compound	space group	theory	result
Sc₈Fe₂Pt	C2/m, No. 12	r2SCAN	maximum integrated spin magnetization within an atomic sphere 1.94 μ_B
TlNpH₂Br₈	P-1, No. 2	r²SCAN+rVV10	maximum integrated spin magnetization within an atomic sphere 2.39 μ_B
Ti₂CrIn	P4/mmm, No. 123	r2SCAN	maximum integrated spin magnetization within an atomic sphere 1.10 μ_B
La2NiGeO6	P21/c	r²SCAN+U	maximum integrated spin magnetization within an atomic sphere 1.70 μ_B; energy of the lowest competing magnetic order relative to the lowest altermagnetic order -1.2 meV per magnetic atom